Simulation summary

Within rVV10, Ti substituting for Zr in ZrTe3 (space group P21/m) (1 in 8) is found to have a density of states within about 0.4 eV of the Fermi level of 0.344 states/eV per atom.
SrIrIn4 (space group Pmma) was studied in r2SCAN+rVV10, where its density of states within about 0.4 eV of the Fermi level equals 0.277 states/eV per atom.